Formula & Symmetry & System & Method & Remark & Result \\
\hline
NiPd$_2$Te$_2$ & Ibam & relaxed using the r2SCAN functional, c the shortest axis and b the longest & LAK & - & ballistic conductance per area (across the (111) plane) 0.433 ×10¹⁵ S/m² \\
single gas-phase pair of neutral Ge and As atoms & - & for the lowest state found, signed by the polarity of the arsenic end & scalar-relativistic r2SCAN & - & dipole moment (0.6 Å apart) 0.23 D; dipole moment (0.7 Å apart) 0.17 D; dipole moment (0.8 Å apart) 0.23 D; dipole moment (0.9 Å apart) 0.28 D; dipole moment (1 Å apart) 0.24 D; dipole moment (1.1 Å apart) 0.14 D \\
β-ZrF$_4$ ($\bar{1}$11) surface & - & reaction Zr(hfac)3* + F* → Zr vacancy + ZrF(hfac)3(g) at a top Zr atom (originally bonded to 6 F), A = 1.80 nm² per surface cell & HSE06-D3(BJ)//r2SCAN+rVV10 & not checked against measurements; a state may be metastable & desorption energy of the etch product 1.88 eV \\
methylated amorphous SiO2 (a model of SiOCH), with 2.8 Si-CH3 and 1.4 OH per nm² & - & reaction O-H* + Ru(cymene)(chd) → O-Ru(chd)(cymene·H)* (Ru(cymene)(chd) = (1,3-cyclohexadiene)(p-cymene)ruthenium) at a full inhibitor layer of bis(dimethylamino)dimethylsilane (bound by SiMe2(NMe2)2 + H* → SiC4H12N* + C2H7N; 0.7 per nm²), 1.45 nm² cell, gas at 10 Pa & transition-state theory on rev-vdW-DF2//r2SCAN+rVV10 & not checked against measurements; an unconfirmed saddle; one patch of a glass that a learned potential made; the slab may have a lower form; with estimated vibrations & log10 of the rate constant of the reaction from the adsorbed state in s⁻¹ (250 °C) -5.6 \\
alpha-aluminum oxide & R$\bar{3}$c & point defect P$_\text{Al}$, M$_{tot}$ = 1 μ_B at q = -1, M$_{tot}$ = 0 μ_B at q = -2 & HISS & such values missed their lab check & vertical emission energy if radiative (electron capture at charge -1) 0.77 eV; vertical photoionization energy (electron release from charge -2) 4.73 eV; vertical emission energy if radiative (hole capture at charge -2) 4.71 eV; vertical photoionization energy (hole release from charge -1) 8.68 eV \\
amorphous InGaZnO_x (In/Ga/Zn molar ratio 2/2/1) & - & O atom (bonded to 2 In and 1 Ga; to 3 In and 1 Ga without the defect; 3.65 Å from the defect) at interstitial H (charge -1; as a hydroxyl; nearest metals Ga at 2.4 Å, In at 2.6 Å, In at 2.6 Å, In at 2.6 Å and In at 2.9 Å) & DFT (r2SCAN) & such values missed their lab check; a learned potential made the glass; it may ionize in a larger cell; metals trap two of the electrons, and in HSE06 such forms are almost never as stable as charge +1 & quadrupole coupling C_Q of ¹⁷O 3.61 MHz; field-gradient asymmetry η 0.67 \\
gaseous difluorocarbene (CF2) & - & C atom (bonded to 2 F), free gas-phase molecule & PBEsol ΔSCF on r2SCAN+rVV10 geometries & - & core-level C 1s binding energy (from the vacuum level, calibrated to one measured line) 298.12 eV; core-level C 1s binding-energy shift (relative to C bonded to 4 H in gaseous CH4) 7.28 eV \\
pseudomorphic Ni on graphene & - & - & DFT (PBEsol) & the same calculation in r2SCAN+rVV10 missed its lab check on wetting & energy per atom to add monolayer 1 from the unstrained bulk metal (negative if it wets) 1.50 eV; energy per atom to add monolayer 2 from the unstrained bulk metal -0.03 eV; energy per atom to add monolayer 3 from the unstrained bulk metal 0.02 eV; change in surface energy from the first monolayer, against the bulk metal 4.58 J/m²; binding energy per atom of the first monolayer against free atoms (positive if bound) 3.96 eV \\
amorphous In-Ga-Zn oxide (In:Ga:Zn = 4:1:1) & - & O atom (bonded to 2 In and 2 Zn; to 2 In and 1 Zn without the defect; 3.14 Å from the defect) at interstitial H (charge -1; as a hydroxyl; nearest metals In at 2.6 Å, In at 2.6 Å, Zn at 2.7 Å, In at 2.8 Å and In at 2.8 Å) & DFT (r2SCAN) & such values missed their lab check; a learned potential made the glass; metals trap two of the electrons, and in HSE06 such forms are almost never as stable as charge +1 & quadrupole coupling C_Q of ¹⁷O 3.12 MHz; field-gradient asymmetry η 0.68 \\
surface reaction cyclo[CH(SiH$_2$)CHCHCHCH](ads) → Cp(ads) + SiH$_2$(ads) on Si-terminated PtSi(011) in the b < a < c setting & - & - & rev-vdW-DF2 & this method missed its lab check; a much lower path may exist & activation barrier from the adsorbed reactant 1.19 eV \\
the aqueous cleavage of the Si-N bond of Si(NHSiH3)2(OH)-NHSiH3 (a cluster model of silicon nitride) by H3PO4 with H3O⁺ & - & 3 further explicit waters, etchant at 1 mol/L, its parts already together, a second alternative to the lowest path found, associative path & ωB97M-V/SMD//B3LYP-D4 & this method missed its lab check; ωB97M-V's Si-N barriers are far below those from measured etch rates & Gibbs energy barrier at 25 °C (largest rise from the reactants or any minimum reached first) 43.3 kJ/mol \\
gaseous AlCp & - & 10 Pa in 100 Pa of N2 & unimolecular rate theory on ωB97M(2)//PBE0-D3(BJ) & the same calculation in ωB97M-V missed its lab check on main-group rates & log10 of an upper bound on the total one-step unimolecular decomposition rate in s⁻¹ (100 °C) -38.4; log10 of an upper bound on the total one-step unimolecular decomposition rate in s⁻¹ (200 °C) -26.5; log10 of an upper bound on the total one-step unimolecular decomposition rate in s⁻¹ (300 °C) -18.7; log10 of an upper bound on the total one-step unimolecular decomposition rate in s⁻¹ (400 °C) -13.3; temperature at which an upper bound on the total one-step unimolecular decomposition rate reaches 0.01 s⁻¹ 785 °C \\